First-principles data

transition-state theory on HSE06-D3(BJ)//r2SCAN+rVV10 predicts that the reaction Ru(tmm)(CO)3 → Ru(tmm)(CO)2* + CO (Ru(tmm)(CO)3 = tricarbonyl(trimethylenemethane)ruthenium) at a full inhibitor layer of benzenethiol (bound by PhSH + NH2* → C6H5S* + NH3; 3.4 per nm²) on non-crystalline Si3N4 with 4.3 surface NH2 and 4.3 surface NH per square nanometer (supercell area 1.16 nm², p_gas = 10 Pa) (remark: not checked against measurements; a higher saddle may lie on the way; from a constrained structure, not a true saddle; its edge-sharing tetrahedra may be unusually reactive; one patch of a glass that a learned potential made; the slab has a lower form; with estimated vibrations) has a Arrhenius activation energy of the reaction from the adsorbed state (250 °C) of 3.09 eV, a log10 of the rate constant of the reaction from the adsorbed state in s⁻¹ (250 °C) of -16.4, a log10 of the reverse rate constant in s⁻¹ (250 °C) of 11.5 and a log10 of the reaction probability per collision (250 °C) of -30.0. transition-state theory on r2SCAN+rVV10 gives the reaction O-H* + MoCl5 → O-MoCl4* + HCl at a full inhibitor layer of trimethoxy(phenyl)silane (bound by SiPh(OMe)3 + H* → SiC8H11O2* + CH4O; 2.1 per nm²), less one molecule per cell, on a-SiO2 slab with 4.1 surface OH per nm² (supercell area 1.45 nm², p_gas = 10 Pa) (remark: not checked against measurements; one patch of a glass that a learned potential made; the reference layer relaxed to a lower form; the slab has a lower form; with estimated vibrations) a Arrhenius activation energy of the reaction from the adsorbed state (400 °C) of 1.23 eV, a log10 of the prefactor of the reaction from the adsorbed state in s⁻¹ (400 °C) of 13.2, a log10 of the rate constant of the reaction from the adsorbed state in s⁻¹ (400 °C) of 4.0, a log10 of the reverse rate constant in s⁻¹ (400 °C) of 5.5, a Arrhenius activation energy of desorption of the gaseous product (400 °C) of 0.23 eV and a log10 of the prefactor of desorption of the gaseous product in s⁻¹ (400 °C) of 14.3. transition-state theory on r2SCAN+rVV10 predicts that the reaction O-H* + Hf(NMe2)4 → O-Hf(NMe2)3* + HNMe2 (Hf(NMe2)4 = tetrakis(dimethylamido)hafnium) at a full inhibitor layer of methoxytrimethylsilane (bound by SiMe3(OMe) + H* → SiC3H9* + CH4O; 2.5 per nm²) on a-HfO2 slab with 6.7 surface OH per nm² (supercell area 1.19 nm², p_gas = 10 Pa) (remark: not checked against measurements; a surface atom is drawn up, over an unknown barrier; one patch of a glass that a learned potential made; the top may be a constrained point on the way into the layer; with estimated vibrations) has a Arrhenius activation energy of the reaction from the adsorbed state (250 °C) of 1.54 eV, a log10 of the prefactor of the reaction from the adsorbed state in s⁻¹ (250 °C) of 9.8, a log10 of the rate constant of the reaction from the adsorbed state in s⁻¹ (250 °C) of -5.1, a log10 of the reverse rate constant in s⁻¹ (250 °C) of 5.4 and a log10 of the reaction probability per collision (250 °C) of -16.7. transition-state theory on r2SCAN+rVV10 gives the reaction Ru(chd)(CO)3 → Ru(chd)(CO)2* + CO* (Ru(chd)(CO)3 = tricarbonyl(1,3-cyclohexadiene)ruthenium) at a full inhibitor layer of pyridine (bound by pyridine → pyridine*; 2.5 per nm²) on bare Ru(0001) (1.57 nm² cell, gas at 10 Pa) (remark: not checked against measurements; from a constrained structure, not a true saddle; the inhibitors move aside, over an unknown barrier; the rate leaves out the wait in a deeper state, so may be far too fast; the top may be a constrained point on the way into the layer; with estimated vibrations) a Arrhenius activation energy of the reaction from the adsorbed state (250 °C) of 1.02 eV, a log10 of the prefactor of the reaction from the adsorbed state in s⁻¹ (250 °C) of 10.6, a log10 of the rate constant of the reaction from the adsorbed state in s⁻¹ (250 °C) of 0.8, a log10 of the reverse rate constant in s⁻¹ (250 °C) of -16.2 and a log10 of the reaction probability per collision (250 °C) of -11.4.